At the r2SCAN shifted to the HSE06 gap + spin-orbit coupling level, Pb₂Cu(OH)₂Cl₃ [I4₁/acd] shows an ordinary index no at 589 nm (E ⊥ c) of 2.12 and a refractive index at 589 nm for light polarized along c of 2.13.
According to r2SCAN+rVV10 shifted to the HSE06 gap, Cs₂TeI₄Br₂ [I4/mmm] has an ordinary index no at 589 nm (E ⊥ c) of 3.18 and a refractive index at 589 nm for light polarized along c of 2.49.
At the r2SCAN+rVV10 shifted to the HSE06 gap level, Sb₂OSe₂ [C2/m] shows a 589 nm refractive index along an indicatrix axis inclined at 15° to a of 3.54, a refractive index (589 nm, 28° from c) of 3.96 and an index of refraction for b-polarized light (589 nm) of 4.11.
At the r2SCAN shifted to the HSE06 gap level, Pb₂Sb₂O₇ [Ima2] shows a RI at 589 nm (along a) of 2.23, an index of refraction for b-polarized light (589 nm) of 2.26 and a refractive index at 589 nm for light polarized along c of 2.23.
At the r2SCAN+U shifted to the HSE06 gap level, NaMoSiO₅ [C2/c] shows a refractive index at 589 nm for light polarized along c of 1.48, an index of refraction for 589 nm light polarized perpendicular to the bc-plane of 2.01 and an index of refraction for b-polarized light (589 nm) of 2.03.
At the r2SCAN shifted to the HSE06 gap + spin-orbit coupling level, Al(NH3)2I3 [C2/m] shows a refractive index (589 nm, 3° from c) of 1.86, a 589 nm index of refraction with vibration direction approximately normal to (100) of 2.07 and an index of refraction for b-polarized light (589 nm) of 2.08.
At the r2SCAN+rVV10 shifted to the HSE06 gap level, HgI₃ [C2] shows a refractive index (589 nm, 6° from c) of 2.36, an index of refraction for b-polarized light (589 nm) of 2.52 and a 589 nm index of refraction with vibration direction approximately normal to (100) of 3.68.
At the r2SCAN+U shifted to the HSE06 gap level, MnZrTaO₆ [P4₂nm] shows an ordinary index no at 589 nm (E ⊥ c) of 2.16 and a refractive index at 589 nm for light polarized along c of 2.37.
At the r2SCAN shifted to the HSE06 gap level, NaAg₂PO₄ [I4̄2m] shows an ordinary index no at 589 nm (E ⊥ c) of 1.84 and a refractive index at 589 nm for light polarized along c of 1.87.
According to r2SCAN+U shifted to the HSE06 gap, BaUNbO₆ [P3̄1c] has an ordinary index no at 589 nm (E ⊥ c) of 2.09 and a refractive index at 589 nm for light polarized along c of 1.90.
At the r2SCAN+rVV10 shifted to the HSE06 gap level, BaLaAgTe₃ [Cmcm] shows a RI at 589 nm (along a) of 3.19, an index of refraction for b-polarized light (589 nm) of 3.20 and a refractive index at 589 nm for light polarized along c of 3.16.
According to r2SCAN shifted to the HSE06 gap, Hf₂FePdBi₂ [I4̄2d] has an ordinary index no at 589 nm (E ⊥ c) of 6.04 and a refractive index at 589 nm for light polarized along c of 5.78.
As measured, La2O2S (P-3m1) has a refractive index of 2.21. As measured, La2O2S (hexagonal, P-3m1) has a refractive index of 2.2 (single crystal). According to r2SCAN shifted to the HSE06 gap, La₂O₂S [P6₃/mmc] has an ordinary index no at 589 nm (E ⊥ c) of 2.21 and a refractive index at 589 nm for light polarized along c of 2.24.
According to r2SCAN shifted to the HSE06 gap, Li₂PrIrH₈ [P3̄m1] has an ordinary index no at 589 nm (E ⊥ c) of 2.43 and a refractive index at 589 nm for light polarized along c of 2.42.
According to r2SCAN+rVV10 shifted to the HSE06 gap, PSe₃Cl [P2₁] has a refractive index (589 nm, 18° from c) of 2.23, an index of refraction for b-polarized light (589 nm) of 2.37 and a 589 nm refractive index along an indicatrix axis inclined at 27° to a of 3.11.
According to r2SCAN shifted to the HSE06 gap, YPTe [Pnma] has a RI at 589 nm (along a) of 3.77, an index of refraction for b-polarized light (589 nm) of 3.85 and a refractive index at 589 nm for light polarized along c of 3.54.
According to r2SCAN+U shifted to the HSE06 gap, Rb₂NaU₂O₇ [Cmcm] has a RI at 589 nm (along a) of 1.96, an index of refraction for b-polarized light (589 nm) of 1.98 and a refractive index at 589 nm for light polarized along c of 1.96.
According to r2SCAN shifted to the HSE06 gap + spin-orbit coupling, Rb₂PbCl₄ [Pbam] has a RI at 589 nm (along a) of 1.79, an index of refraction for b-polarized light (589 nm) of 1.81 and a refractive index at 589 nm for light polarized along c of 1.83.
At the r2SCAN shifted to the HSE06 gap level, InGaF₄ [C2/c] shows a 589 nm index of refraction with vibration direction approximately normal to (100) of 1.73, a refractive index (589 nm, 4° from c) of 1.86 and an index of refraction for b-polarized light (589 nm) of 1.88.
At the r2SCAN+rVV10 shifted to the HSE06 gap level, Cs2UAs2S6 [C2/m] shows an index of refraction for 589 nm light polarized perpendicular to the bc-plane of 2.43, a refractive index at 589 nm for light polarized along c of 3.09 and an index of refraction for b-polarized light (589 nm) of 3.24.
At the r2SCAN shifted to the HSE06 gap level, Li2Ba2UO6 [R-3m] shows an ordinary index no at 589 nm (E ⊥ c) of 1.92 and a refractive index at 589 nm for light polarized along c of 2.00.
According to r2SCAN shifted to the HSE06 gap, Cu₂MoO₄ [Fddd] has a RI at 589 nm (along a) of 2.91, an index of refraction for b-polarized light (589 nm) of 2.63 and a refractive index at 589 nm for light polarized along c of 2.98.
At the r2SCAN+U shifted to the HSE06 gap level, BaBe₂CoF₈ [C2/m] shows an index of refraction for b-polarized light (589 nm) of 1.43, a RI at 589 nm (along a) of 1.43 and a RI (λ = 589 nm, ⊥ ab plane) of 1.44.
According to r2SCAN+rVV10 shifted to the HSE06 gap, K2HgSnTe2Se2 [Fmm2] has a RI at 589 nm (along a) of 3.17, an index of refraction for b-polarized light (589 nm) of 2.69 and a refractive index at 589 nm for light polarized along c of 3.49.
According to r2SCAN+rVV10 shifted to the HSE06 gap, C₈H₁₈N₂O₄ [C2/m] has an index of refraction for b-polarized light (589 nm) of 1.51, a 589 nm refractive index along an indicatrix axis inclined at 31° to a of 1.58 and a refractive index (589 nm, 43° from c) of 1.64.
At the r2SCAN shifted to the HSE06 gap level, LiCe₂GaS₅ [Cmc2₁] shows a RI at 589 nm (along a) of 2.64, an index of refraction for b-polarized light (589 nm) of 2.46 and a refractive index at 589 nm for light polarized along c of 2.54.
At the r2SCAN+rVV10 shifted to the HSE06 gap level, C₉H₉CrNO₇ [Cc] shows a 589 nm refractive index along an indicatrix axis inclined at 8° to a of 1.78, an index of refraction for b-polarized light (589 nm) of 1.90 and an index of refraction at 589 nm almost perpendicular to the ab-plane of 1.93.
According to r2SCAN shifted to the HSE06 gap, Ca2ThNpN4 [P2/m] has a 589 nm refractive index along an indicatrix axis inclined at 3° to a of 2.69, an index of refraction at 589 nm almost perpendicular to the ab-plane of 2.86 and an index of refraction for b-polarized light (589 nm) of 3.19.
According to r2SCAN shifted to the HSE06 gap, TmMo₂SbO₉ [C2/c] has a refractive index (589 nm, 59° from c) of 2.10, an index of refraction for b-polarized light (589 nm) of 2.11 and a 589 nm refractive index along an indicatrix axis inclined at 25° to a of 2.15.
At the r2SCAN shifted to the HSE06 gap level, Na₂ZnH₄ [Pnma] shows a RI at 589 nm (along a) of 1.81, an index of refraction for b-polarized light (589 nm) of 1.82 and a refractive index at 589 nm for light polarized along c of 1.82.
According to r2SCAN+rVV10 shifted to the HSE06 gap, Na₃Pb₂USe₆ [C2/m] has a RI (λ = 589 nm, ⊥ ab plane) of 2.81, an index of refraction for b-polarized light (589 nm) of 3.21 and a RI at 589 nm (along a) of 3.27.
At the r2SCAN+rVV10 shifted to the HSE06 gap level, RbTlSiTe2S [C2/m] shows an index of refraction for b-polarized light (589 nm) of 2.77, a refractive index (589 nm, 22° from c) of 2.81 and a 589 nm refractive index along an indicatrix axis inclined at 15° to a of 2.90.